{"compound": "BiCuMo2O8", "space_group": "P1", "method": "r2SCAN shifted to the HSE06 gap", "refractive index at 589 nm (at 12° from c)": 2.59, "refractive index at 589 nm (at 13° from a)": 3.57, "refractive index at 589 nm (at 32° from b)": 3.80}
{"compound": "monoclinic Li3V2(PO4)3", "method": "r2SCAN+U shifted to the HSE06 gap", "refractive index at 589 nm (at 54° from a)": 1.70, "refractive index at 589 nm (along b)": 1.71, "refractive index at 589 nm (at 19° from c)": 1.74}
{"compound": "RbHg2GaF8", "space_group": "P-1", "method": "r2SCAN shifted to the HSE06 gap", "refractive index at 589 nm (at 21° from b)": 1.60, "refractive index at 589 nm (nearly perpendicular to the bc plane)": 1.60, "refractive index at 589 nm (at 46° from c)": 1.68}
{"compound": "La2PaPuN6", "space_group": "P21/c", "method": "r2SCAN shifted to the HSE06 gap", "refractive index at 589 nm (at 9° from a)": 3.69, "refractive index at 589 nm (along b)": 3.70, "refractive index at 589 nm (nearly perpendicular to the ab plane)": 3.73}
{"compound": "silicon dibromide dichloride", "space_group": "C2/c", "method": "r2SCAN+rVV10 shifted to the HSE06 gap", "refractive index at 589 nm (at 20° from a)": 1.72, "refractive index at 589 nm (along b)": 1.75, "refractive index at 589 nm (at 47° from c)": 1.79}
{"compound": "K2TiS3", "space_group": "C2/c", "method": "r2SCAN+rVV10 shifted to the HSE06 gap", "refractive index at 589 nm (along a)": 2.26, "refractive index at 589 nm (along b)": 2.38, "refractive index at 589 nm (along c)": 3.44}
{"compound": "Ag4RhF7", "space_group": "C2/m", "method": "r2SCAN shifted to the HSE06 gap", "refractive index at 589 nm (along b)": 1.96, "refractive index at 589 nm (nearly perpendicular to the bc plane)": 2.00, "refractive index at 589 nm (at 7° from c)": 2.04}
{"compound": "BaYAuTe2Se", "space_group": "Cmcm", "method": "r2SCAN+rVV10 shifted to the HSE06 gap", "refractive index at 589 nm (along a)": 3.45, "refractive index at 589 nm (along b)": 3.38, "refractive index at 589 nm (along c)": 3.28}
{"compound": "Rb2Li2CeS4", "space_group": "C2/m", "method": "r2SCAN+rVV10 shifted to the HSE06 gap", "refractive index at 589 nm (at 9° from c)": 2.17, "refractive index at 589 nm (nearly perpendicular to the bc plane)": 2.38, "refractive index at 589 nm (along b)": 2.39}
{"compound": "C7H6HgI2N2", "space_group": "P21/c", "method": "r2SCAN+rVV10 shifted to the HSE06 gap", "refractive index at 589 nm (at 10° from c)": 2.00, "refractive index at 589 nm (at 17° from a)": 2.05, "refractive index at 589 nm (along b)": 2.15}
{"compound": "SrCaMnTiO6", "space_group": "P4mm", "method": "r2SCAN+U shifted to the HSE06 gap", "refractive index at 589 nm (across c)": 2.62, "refractive index at 589 nm (along c)": 2.46}
{"compound": "MnIn2SnO6", "space_group": "R-3", "method": "r2SCAN+U shifted to the HSE06 gap", "refractive index at 589 nm (across c)": 2.10, "refractive index at 589 nm (along c)": 2.00}
{"compound": "Ba3PrRhO6", "space_group": "R-3c", "method": "r2SCAN shifted to the HSE06 gap", "refractive index at 589 nm (across c)": 2.14, "refractive index at 589 nm (along c)": 2.27}
{"compound": "MgZr4O9", "space_group": "C2/m", "method": "r2SCAN shifted to the HSE06 gap", "refractive index at 589 nm (at 45° from a)": 2.07, "refractive index at 589 nm (at 44° from c)": 2.08, "refractive index at 589 nm (along b)": 2.13}
{"compound": "Ba2CuMgCr2F14", "space_group": "C2/c", "method": "r2SCAN+U shifted to the HSE06 gap", "refractive index at 589 nm (at 15° from a)": 1.53, "refractive index at 589 nm (along b)": 1.54, "refractive index at 589 nm (at 17° from c)": 1.54}
{"compound": "Cs3W2NCl10", "space_group": "I4/mmm", "method": "r2SCAN+U+rVV10 shifted to the HSE06 gap", "refractive index at 589 nm (across c)": 2.04, "refractive index at 589 nm (along c)": 2.32}
{"compound": "Na2Ni2PaS4", "space_group": "C2/m", "method": "r2SCAN shifted to the HSE06 gap", "refractive index at 589 nm (at 12° from c)": 2.67, "refractive index at 589 nm (at 10° from b)": 3.18, "refractive index at 589 nm (at 15° from a)": 3.35}
{"compound": "BaSr3Sn2", "space_group": "Pmc21", "method": "r2SCAN shifted to the HSE06 gap", "refractive index at 589 nm (along a)": 3.60, "refractive index at 589 nm (along b)": 3.88, "refractive index at 589 nm (along c)": 3.60}
{"compound": "Sm2O2(CN2)", "space_group": "P-3m1", "method": "r2SCAN shifted to the HSE06 gap", "refractive index at 589 nm (across c)": 1.88, "refractive index at 589 nm (along c)": 2.22}
{"compound": "K2SeS2O6", "space_group": "P21/c", "method": "r2SCAN shifted to the HSE06 gap", "refractive index at 589 nm (along b)": 1.64, "refractive index at 589 nm (at 8° from a)": 1.71, "refractive index at 589 nm (nearly perpendicular to the ab plane)": 1.79}
{"compound": "CsKPdBr4", "space_group": "Pmmm", "method": "r2SCAN+rVV10 shifted to the HSE06 gap", "refractive index at 589 nm (along a)": 1.66, "refractive index at 589 nm (along b)": 1.97, "refractive index at 589 nm (along c)": 1.93}
{"compound": "K2YbCdAs2", "space_group": "P-4m2", "method": "r2SCAN+rVV10 shifted to the HSE06 gap", "refractive index at 589 nm (across c)": 2.59, "refractive index at 589 nm (along c)": 2.52}
{"compound": "CaZnPF", "space_group": "P4/nmm", "method": "r2SCAN shifted to the HSE06 gap", "refractive index at 589 nm (across c)": 2.90, "refractive index at 589 nm (along c)": 2.62}
{"compound": "cuprous phosphate", "space_group": "P-3m1", "method": "r2SCAN shifted to the HSE06 gap", "refractive index at 589 nm (across c)": 2.26, "refractive index at 589 nm (along c)": 2.21}
{"compound": "kyanite (Al2SiO5)", "space_group": "P-1", "method": "r2SCAN shifted to the HSE06 gap", "refractive index at 589 nm (perpendicular to the ac plane)": 1.68, "refractive index at 589 nm (at 26° from c)": 1.68, "refractive index at 589 nm (at 25° from a)": 1.69}
{"compound": "K2TbTmS4", "space_group": "P2/m", "method": "r2SCAN+rVV10 shifted to the HSE06 gap", "refractive index at 589 nm (perpendicular to the ab plane)": 2.17, "refractive index at 589 nm (along b)": 2.30, "refractive index at 589 nm (along a)": 2.30}
{"compound": "C18H12N2O2", "space_group": "P-1", "method": "r2SCAN+rVV10 shifted to the HSE06 gap", "refractive index at 589 nm (at 27° from a)": 1.60, "refractive index at 589 nm (at 42° from b)": 2.14, "refractive index at 589 nm (at 36° from c)": 4.06}
{"compound": "YCu5S4", "space_group": "Immm", "method": "r2SCAN shifted to the HSE06 gap", "refractive index at 589 nm (along a)": 3.33, "refractive index at 589 nm (along b)": 3.40, "refractive index at 589 nm (along c)": 3.09}
{"compound": "BiUS4", "space_group": "P2/m", "method": "r2SCAN+rVV10 shifted to the HSE06 gap", "refractive index at 589 nm (along a)": 2.57, "refractive index at 589 nm (along b)": 3.09, "refractive index at 589 nm (along c)": 3.22}
{"compound": "Ni2PdF6", "space_group": "P42/mnm", "method": "r2SCAN+U shifted to the HSE06 gap", "refractive index at 589 nm (across c)": 1.64, "refractive index at 589 nm (along c)": 1.66}
{"compound": "RbSnS3", "space_group": "P-1", "method": "r2SCAN+rVV10 shifted to the HSE06 gap", "refractive index at 589 nm (along b)": 2.15, "refractive index at 589 nm (at 19° from a)": 2.41, "refractive index at 589 nm (perpendicular to the ab plane)": 2.53}
{"compound": "C18H18O", "space_group": "P21", "method": "r2SCAN+rVV10 shifted to the HSE06 gap", "refractive index at 589 nm (at 34° from c)": 1.79, "refractive index at 589 nm (along b)": 1.84, "refractive index at 589 nm (at 52° from a)": 1.87}